Calculated properties

Compound, Symmetry, Case, Functional, Remark, Result, experiment
(100) CsBeF3 surface, No. 19, 4.8 Å film, DFT (r2SCAN), -, IP 7.7 eV, -
(100) BaPdGe3 surface, No. 107, 9.1 Å film, DFT (r2SCAN), -, mean NN distance 2.704 angstrom; film thickness measured between the outermost atomic centers 7.083 angstrom; minimum interatomic distance 2.437 angstrom, -
Ti2MnSe3S3, Cm, -, rVV10, -, DOS within ~0.4 eV of EF 0.363 states/eV per atom; spin polarisation of the electronic states near the Fermi level -14.12 %; highest spin magnetic moment among all atomic sites 2.758 μ_B; ΔE_mix vs. C2/m Ti2MnSe6 and C2/m Ti2MnS6 -11.26 meV atom⁻¹, -
LaBiAl2O6, No. 44, "substitutional P on the O site (PO) (site 2 of 3), 2.78% P", DFT (r2SCAN), -, unit cell dimension a 5.395 angstrom; length of lattice vector b 7.680 angstrom; c-axis length 5.426 angstrom; average bond length at the dopant site (2 nearest neighbors) 2.246 angstrom; change in cell volume per atom 2.229 %, -
Zn4S3Te, No. 8, -, B3PW91, -, calculated widest band gap in the vicinity of the Fermi level 2.178 eV; calculated HOMO-LUMO energy gap ΔEHL 2.178 eV, -
InGa4AlAs6, No. 143, -, PET-MAD-S 1.6 (machine-learned potential), -, ΔHf -0.4 eV per atom, -
NbRuCo, No. 194, -, DFT (PBEsol), -, C33 465.7 GPa; C44 76.38 GPa; Poisson's ratio νH in the Hill approximation 0.321; longitudinal sound velocity vl (polycrystalline) 6.317 km s⁻¹; polycrystalline shear wave velocity 3.245 km s⁻¹; θD from elastic constants 455.4 K, -
FeGeOSe, No. 29, "freestanding sheet, 1 layer", DFT (r2SCAN), not the ground state, IP 4.6 eV, -
(010) InCdBr3 surface, No. 62, 8.1 Å film, DFT (PBEsol), -, E_surf 0.2 J/m^2, -
(100) Ga3Al2As2Sb3 surface, No. 119, 8.4 Å film, hybrid DFT (HSE06), "doubtful: the cells may differ in a second way, such as a distortion that only some of them made, so their differences needn't come from the stated change", conduction band minimum below the vacuum level 3.8 eV, -
γ-Mg2SiO4, -, "substitutional Co on the Mg site (CoMg), 1 in 16", DD-RSH-CAM, doubtful, calculated widest band gap in the vicinity of the Fermi level 4.406 eV, "undoped Mg2SiO4 (forsterite, Pnma): band gap = 7.8 eV"
W5Mo3, No. 25, "neutral O interstitial (O_i), 32-atom cell, W-rich", DFT (LDA), doubtful: it includes the strain energy of another functional's geometry, formation enthalpy -1.1 eV, -
Sr5AgO6, No. 12, -, DFT (PBEsol), without LO-TO splitting, highest optical phonon frequency at Γ 435 cm-1, -
InGa4BP6, P1, "Cd substituting for Ga (site 1 of 4), 1 in 8", PBEsol+D3(BJ), doubtful: it includes the strain energy of another functional's geometry, energy of substitution 1.3 eV, -
TaAu5, No. 12, -, vdW-DF3-opt1, -, DOS within ~0.2 eV of EF 0.467 states/eV per atom, -
PtCo3Al4, No. 229, -, rVV10, -, magnetic moment per atom 0.2 μB/atom, -
(11-20) BaRhO6I surface, No. 149, 10.5 Å film, DFT (r2SCAN), -, IP 5.5 eV, -
B3P2As, Pmm2, "Si substituting for B (site 2 of 4), 1 in 12", v2-sregTM, -, calculated widest band gap in the vicinity of the Fermi level 0.888 eV; calculated HOMO-LUMO energy gap ΔEHL 0.000 eV, -
B2 NiAl, Pm-3m, -, WC, -, DOS within ~0.4 eV of EF 0.440 states/eV per atom, -
(10-10) HfCu2Al surface, No. 194, 3.6 Å film, DFT (r2SCAN), -, E_surf 2.4 J/m^2, -
CsAsS3, No. 71, -, MS1, -, mean atomic volume 35 A^3/atom, -
BaZnSn, No. 194, "substitutional Ga on the Zn site (GaZn), 1 in 8", HSE03, -, DOS within ~0.4 eV of EF 0.330 states/eV per atom, -
TiPt2, -, "(010)-cut slab, about 8 Å thick, with Ag for the outermost Pt", PBEsol+DMFT, -, max. long-lived d moment (PM state) 0.449 μ_B; largest instantaneous d-electron local moment 1.675 μ_B; quasiparticle mass enhancement factor m*/mb 1.257, -
Al2B4N5P, No. 146, -, rev-vdW-DF2, -, electron band mass 0.72 mₑ, -